[DFT (LDA)] LaCoIn5 [P4/mmm]: density of electronic states g(E) within roughly 0.4 eV on either side of the Fermi level = 0.501 states/eV per atom
[DFT (LDA)] ScSe [P63/mmc, No. 194]: density of electronic states g(E) within roughly 0.4 eV on either side of the Fermi level = 0.697 states/eV per atom
[r2SCAN+rVV10] Sc6Al2O [Fm-3m, No. 225], N-for-O substitution (NO), 1/4 substitution: density of electronic states g(E) within roughly 0.4 eV on either side of the Fermi level = 0.921 states/eV per atom
[optB88-vdW] Hf3Zr2CN4 [R3m, No. 160]: density of electronic states g(E) within roughly 0.4 eV on either side of the Fermi level = 0.286 states/eV per atom
[BEEF-vdW] Ti4Ru5Si [P4/mmm, No. 123], neutral Ru vacancy (VRu) (site 1 of 3), 40-atom simulation cell: density of electronic states g(E) within roughly 0.4 eV on either side of the Fermi level = 0.363 states/eV per atom
[DFT-HSE06] Ca2AgAl7 [C222, No. 21], Cd-for-Al substitution (CdAl) (site 4 of 5), 1/21 substitution: density of electronic states g(E) within roughly 0.4 eV on either side of the Fermi level = 0.224 states/eV per atom
[MS1] CaPd2P2 [P2/m]: density of electronic states g(E) within roughly 0.4 eV on either side of the Fermi level = 0.343 states/eV per atom
[HSE12] NbSe2 [P63/mmc, No. 194], Ir-for-Nb substitution (IrNb) (site 2 of 2), 1/12 substitution: density of electronic states g(E) within roughly 0.4 eV on either side of the Fermi level = 0.458 states/eV per atom
[r2SCAN+rVV10] Mn2Pt9Sn [P4/mmm, No. 123], vanadium-for-Mn substitution, 1/4 substitution: density of electronic states g(E) within roughly 0.4 eV on either side of the Fermi level = 0.635 states/eV per atom, spin polarisation in the vicinity of the Fermi level = 19.74 %, M_tot per cell = 15.71 Bohr magnetons, maximum site-projected spin moment = 4.208 Bohr magnetons
[DFT-HSE06] Cu2Al3 [P-3m1, No. 164], Sc-for-Al substitution (ScAl) (6-fold site), 1/27 substitution: density of electronic states g(E) within roughly 0.4 eV on either side of the Fermi level = 0.245 states/eV per atom
[DFT (LDA)] Zr3Pd2Zn [P4mm], In substituting for Pd (13-fold site), 1 in 8: density of electronic states g(E) within roughly 0.4 eV on either side of the Fermi level = 0.744 states/eV per atom
[DFT-HSE06] RuCo5 [P-3m1, No. 164]: density of electronic states g(E) within roughly 0.4 eV on either side of the Fermi level = 0.290 states/eV per atom, spin polarisation in the vicinity of the Fermi level = 15.93 %, maximum site-projected spin moment = 2.279 Bohr magnetons
[LDA (VWN)] CoPd [P3m1, No. 156]: density of electronic states g(E) within roughly 0.4 eV on either side of the Fermi level = 1.140 states/eV per atom, spin polarisation in the vicinity of the Fermi level = -47.53 %, maximum site-projected spin moment = 1.849 Bohr magnetons; vs expt.: CoPd (phase not stated): ordered moment 2 μB (for Co, neutron diffraction)
[DFT-r2SCAN] Mg2LaSi2 [I4/mmm, No. 139], neutral antisite La on the Mg sublattice (LaMg), 25-atom simulation cell: density of electronic states g(E) within roughly 0.4 eV on either side of the Fermi level = 0.434 states/eV per atom
[DFT-r2SCAN] Ti2MoAu [Fm-3m], neutral Au vacancy, 32-atom cell: density of electronic states g(E) within roughly 0.4 eV on either side of the Fermi level = 0.748 states/eV per atom
[PBEsol+SOC] Co5Pd3 [I4/mmm, No. 139], neutral Co vacancy (VCo) (next to 8 Co and 4 Pd), 32-atom simulation cell: density of electronic states g(E) within roughly 0.4 eV on either side of the Fermi level = 1.175 states/eV per atom, M_tot per cell = 37.94 Bohr magnetons, maximum site-projected spin moment = 1.870 Bohr magnetons, largest absolute orbital contribution to an atom's magnetic moment = 0.106 Bohr magnetons